Computed values

4H-SiC (P63mc), Ru on Si's site, in its lowest form at each charge / DD-r2SCAN (remark: not checked against measurements) / relaxation volume for q = +1, EF at the VBM 4.4 Å^3 / trace of the relaxation volume tensor for q = +1, EF at the CBM 4.9 Å^3 / dE_f/dε_∥ ((001) biaxial strain, tension positive, charge state +1, EF = E_VBM) -153 meV/% / dE_f/dε for uniaxial stress ∥ [100] (ε > 0 in tension, q = +1, EF = E_VBM, min. over orientations) -65 meV/% / formation energy change per unit tensile strain under [100] uniaxial stress, highest value over orientations, q = +1, EF at the valence band maximum -52 meV/%
InP (space group F-43m) doped with 3.1×10²⁰ cm⁻³ Be occupying 1.56% of the In sublattice, periodic array of neutral dopants, at the undoped r2SCAN+rVV10 lattice / r²SCAN (remark: not checked against measurements) / average relative change in lattice parameter for an unconstrained cell -0.252 % / dopant lattice expansion coefficient β = (Δa/a)/N -8.21 Å^3 / theoretical change in Eg due only to the lattice strain from the dopants 0.044 eV
reaction cyclo[C(C(C)(CH2))CCC(CH2)CHCH]* → cyclo[C(CC)CCC(CH2)CHCH]* + CH2* on Ru(10-15) / harmonic transition-state theory on optB88-vdW//rev-vdW-DF2 (remark: the same calculation in rev-vdW-DF2 missed its lab check on barriers) / log10 of the forward rate coefficient in s⁻¹ at 200 °C -1.3 / log10 of the forward rate coefficient in s⁻¹ at 300 °C 1.2 / log10 of the forward rate coefficient in s⁻¹ at 400 °C 3.0 / log10 kb (s⁻¹ per site, unit coverages) at 300 °C 3.7
gas-phase reaction Hf(MeCp)2Me(OMe) + NH3 → Hf(MeCp)Me(NH2)(OMe) + MeCpH / ωB97M(2)//PBE0-D3(BJ) (remark: not checked against measurements; the barrier from the reactants' complex may be much higher) / ΔH^‡ at 298 K for one step, referenced to isolated reactants 145.2 kJ/mol